First-principles data

HF adsorbed on GaN(10-10), with one NH2 on each top Ga and one H on each top N, coverage 1.01 per nm², intact by r2SCAN+rVV10 (remark: not checked against measurements; at best metastable, as a reacted form is lower in r2SCAN+rVV10) -> adsorbate binding energy Eb (more negative = stronger binding) -0.65 eV